DFT results

- Sn2GeSTe2 (No. 156), bismuth atom occupying a germanium lattice site, 1 out of 4: PBEsol (remark: doubtful: it includes the strain energy of another functional's geometry) ΔE_sub 0.41 eV